DFT (r2SCAN) run on BiRh6As4 [P-6m2, hexagonal] finished: magnetization M = 0.00 μ_B/atom